First-principles data

| compound | symmetry | theory | result |
|---|---|---|---|
| W2Ni9Pt | No. 139 | r2SCAN meta-GGA | magnetic moment per atom 0.00 μB/atom |
| HgCrMo6Si14N28 | No. 174 | HSE06 hybrid DFT | theoretical energy gap 1.95 eV |